First-principles data

* wurtzite GaN (P63mc, hexagonal), lithium-iron pair (Li(i)–Fe(Ga)), charge 0, spin 2, about Cs symmetry, nucleus: Li with 3 N at 1.89 to 1.98 Å, 1 Fe at 2.33 Å and 5 Ga at 2.34 to 2.45 Å, part of the defect, 2.33 Å from the atom with the most spin: HSE06 smallest-magnitude principal component of the ⁷Li HFC tensor -2.51 MHz, ⁷Li A-tensor eigenvalue with the second-largest absolute value -2.70 MHz, largest-magnitude principal value of the ⁷Li hyperfine tensor 3.55 MHz